DFT results

compound, case, functional, remark, result
the reaction SiF2* → SiF* + F* on Si-terminated IrSi(011) (axes b < a < c), -, rev-vdW-DF2, not checked against measurements, ΔE of reaction with adsorbates at infinite separation 0.13 eV
amorphous Al2O3 with 7.2 OH per nm², "reaction [C6H5S]* + MoO2Cl2 → Cl* + [C6H5S]MoO2Cl at a full inhibitor layer of benzenethiol (bound by PhSH + OH* → C6H5S* + H2O; 2.7 per nm²), less one molecule per cell,, 1.11 nm² cell", optB88-vdW//r²SCAN+rVV10, not checked against measurements; one patch of a glass that a learned potential made; the slab has a lower form, "reaction energy with the products still adsorbed, referenced to the separated reactants -1.10 eV; reaction energy from the separated reactants to the separated products -0.11 eV"
reaction Co(acac)3* → Co(acac)2* + acac* on Si-terminated CoSi2(111), acac: acetylacetonate, RPBE//rev-vdW-DF2, this method puts whole depositions too far uphill, ΔE of reaction with adsorbates at infinite separation -0.68 eV
CH3CHCH* → CH3CCH* + H* on Ru(0001), -, rev-vdW-DF2, not checked against measurements, ΔE of reaction with adsorbates at infinite separation -0.52 eV